PBEsol on HSE06 geometries run on w-aluminium nitride, Ti-Zr pair (Ti_Al–Zr_Al), charge 0, spin 1, about Cs symmetry, nucleus: Al with 4 N at 1.88 to 1.92 Å, 3.0 Å from the atom with the most spin (remark: the ground state is unsure) finished: aluminum-27 nuclear quadrupole coupling eQV_zz/h = 4.23 MHz, atomic spin population (Voronoi partitioning) = 0.011 electrons
DD-PBE0 on HSE06 geometries run on α-aluminum(III) oxide, C-C pair (C_O–C_O), charge +1, spin 1/2, about C1 symmetry, nucleus: Al with 5 O at 1.83 to 2.06 Å and 1 C at 2.09 Å, 2.09 Å from the atom with the most spin finished: aluminum-27 nuclear quadrupole coupling eQV_zz/h = -6.89 MHz, atomic spin population (Voronoi partitioning) = 0.062 electrons